a-Al<sub>2</sub>O<sub>3</sub> (7.2 OH/nm²), reaction O-H* + Hf(NO3)4 → O-Hf(NO3)3* + HNO3, 1.11 nm² cell, gas at 10 Pa / transition-state theory on r2SCAN+rVV10 (remark: this method missed its lab check on sticking probabilities; one patch of a glass that a learned potential made; other bonds change too; the slab has a lower form) / log10 of the reverse rate constant in s⁻¹ (250 °C): 10.7 / log10 of the reaction probability per collision (250 °C): 0.0
Mn at the coincidence interface of Cu(111) with N-terminated TiN(111), one solute atom per 0.66 nm², matched at 4:3 surface cells, rotated by 30°, TiN strained by -2.4% and -2.4% / DFT (r2SCAN) (remark: this method missed its lab check; an idealized interface, with no sites tried inside the TiN) / Rice-Wang change in the work of separation per solute atom (negative if embrittling) (solute on the Cu fracture surface): 0.59 eV / change in the work of separation per area (solute on the Cu fracture surface): 0.14 J/m²